First-principles data

RPBE run on Ru at the Σ3 (112)[1-10] symmetric tilt grain boundary in fcc Ir, one solute atom per 0.72 nm² (remark: the same calculation in r2SCAN missed its lab check) finished: segregation energy at the most stable site, relative to a substitutional site in bulk Ir (negative = favorable segregation) = 0.01 eV